First-principles data

Q: What does VASP (PBEsol) give for GeO2 doped to 10^19.8 cm⁻³ with aluminum, grown at 900 °C in 10^0 bar of hydrogen with the anion chemical potential a fraction 1 of the way from the anion-poor to the anion-rich limit, and subsequently annealed at 650 °C (remark: hydrogen from H2 or its compound with the anion, whichever gives it the lower chemical potential)?
A: The acceptor ionization energy is 0.112 eV.

Task: estimate the VASP (PBEsol) result for GaN with 10^16.4 magnesium dopant atoms per cubic centimetre, synthesized at 1400 °C with the anion share set to 1.
Answer: acceptor ionization energy 0.218 eV